formula  symmetry  method  product of resistivity and electron mean free path along the least favourable axis [×10⁻¹⁶ Ω m²]
Y3Rh9Sn3As2 (yttrium rhodium tin arsenide)  P-62m  r2SCAN  52.8